Simulation summary

an S-decorated regular C-C bond near the interface of SiO2 on polar 4H-SiC faces, model 4 (depth 1.1 Å in the 4H-SiC, SiO2 on Si-face (0001), interface 1) was studied in HSE (remark: one site in one model; this method missed its lab check), where its Fermi-contact term A_iso for S-33, atom of highest spin density, q = -1 equals 54.2 MHz.

Within HSE, V_O with added S near the a-SiO2/a-InGaZnO4 interface (depth in a-SiO2 = 0.3 Å, relative to interface 1) (remark: one site in one model; its depth differs with its charge; this method missed its lab check) is found to have a Fermi-contact term A_iso for S-33, atom of highest spin density, q = +3 of 20.5 MHz.